First-principles data

r2SCAN+rVV10 on rev-vdW-DF2 geometries gives an ordered monolayer of the thiol C6H5F9S (R-SH → RS* + ½ H2, R = 1H,1H,2H,2H-perfluorohexyl) on pristine Cu(111) (3.04 molecules per nm², 1 per cell) (remark: not checked against measurements; without the metal adatoms that real thiolates bind) a monolayer formation energy per molecule from the uncoated substrate and the vapor (negative values favorable) of -1.90 eV.